First-principles data

Within PBEsol, Ga6P3SbAs2 (Cm) is found to have a shear modulus (Hill average) of 43.97 GPa, a Young's modulus (Hill average) of 109.6 GPa, a highest zone-centre vibration of the computed cell of 361.9 cm⁻¹, an energy of mixing from Ga2PAs and Ga2PSb in the Cm structure of 12.59 meV/atom, a Poisson's ratio (Hill average) of 0.246 and a Vickers hardness (empirical estimate) of 6.639 GPa.
Within PET-OMat-S (machine-learned potential), TiRuGa (Imma, No. 74) is found to have a shear modulus (Hill average) of 60.93 GPa, a Young's modulus (Hill average) of 161.6 GPa, a Poisson's ratio (Hill average) of 0.326, a longitudinal speed of sound in a polycrystal of 5.497 km/s, a transverse speed of sound in a polycrystal of 2.792 km/s and an elastic Debye temperature of 373.8 K.
Within HISS, Ba$_2$Ga$_4$Te$_3$Se$_5$ (Pm, No. 6) is found to have a shear modulus (Hill average) of 15.97 GPa, a Young's modulus (Hill average) of 40.16 GPa, a highest zone-centre vibration of the computed cell of 283.7 cm⁻¹, a Poisson's ratio (Hill average) of 0.257, a longitudinal speed of sound in a polycrystal of 3.128 km/s and a transverse speed of sound in a polycrystal of 1.788 km/s.
Within PBEsol, YSc2Al3N6 (P-3m1) is found to have a shear modulus (Hill average) of 146.6 GPa, a Young's modulus (Hill average) of 358.9 GPa, an elastic constant C11 of 410.9 GPa, an elastic constant C12 of 131.7 GPa, an elastic constant C13 of 91.66 GPa and an elastic constant C33 of 501.4 GPa.
Within EAM (force field), Fe$_2$Pd$_7$ (Fmmm, No. 69) is found to have a shear modulus (Hill average) of 55.70 GPa, a Young's modulus (Hill average) of 152.5 GPa, a Poisson's ratio (Hill average) of 0.369, a longitudinal speed of sound in a polycrystal of 4.892 km/s, a transverse speed of sound in a polycrystal of 2.228 km/s and an elastic Debye temperature of 309.6 K.
Within PBEsol, In$_2$PbI$_3$Cl$_3$ (P1, No. 1) is found to have a shear modulus (Hill average) of 3.53 GPa, a Young's modulus (Hill average) of 9.42 GPa, a highest zone-centre vibration of the computed cell of 240.6 cm⁻¹, an energy of mixing from In2PbI6 and In2PbCl6 in the R3 structure of 21.09 meV/atom, a Poisson's ratio (Hill average) of 0.335 and a longitudinal speed of sound in a polycrystal of 1.698 km/s.
SrSnHgO$_2$I$_2$ (Cm, No. 8) was studied in MACE-MPA-0 (machine-learned potential), where its shear modulus (Hill average) equals 11.86 GPa, its Young's modulus (Hill average) equals 31.14 GPa, its Poisson's ratio (Hill average) equals 0.313, its longitudinal speed of sound in a polycrystal equals 2.677 km/s, its transverse speed of sound in a polycrystal equals 1.397 km/s and its elastic Debye temperature equals 155.0 K.
BaSr2Pd6Sn3 (C2/m) was studied in PET-MAD-S 1.6 (machine-learned potential), where its shear modulus (Hill average) equals 25.33 GPa, its Young's modulus (Hill average) equals 66.23 GPa, its highest zone-centre vibration of the computed cell equals 195.0 cm⁻¹, its energy of mixing from BaPd2Sn and SrPd2Sn in the R-3m structure equals 5.392 meV/atom, its Poisson's ratio (Hill average) equals 0.307 and its longitudinal speed of sound in a polycrystal equals 3.521 km/s.